DFT results

LiCdBi (F-43m) | PBEsol | PBEsol (∂P/∂T)_V at 300 K 1.87 MPa/K | PBEsol adiabatic pressure derivative of temperature (∂T/∂p)_S at 300 K 10.2 K/GPa
rhodium ditelluride (Pnnm, orthorhombic) | PBEsol | PBEsol (∂P/∂T)_V at 300 K 2.23 MPa/K | magnitude of the PBEsol mean coefficient of linear thermal expansion α_L at 300 K 7.0 ppm/K